Calculated properties

According to PBEsol, CuPtSc (100) [I4mm, tetragonal] (6.7 Å thick layer) has a work function of 3.71 eV.
According to vdW-DF-C09, BaInRh2 (11-20) [R-3m, rhombohedral] (4.6 Å thick layer) has a work function of 3.30 eV.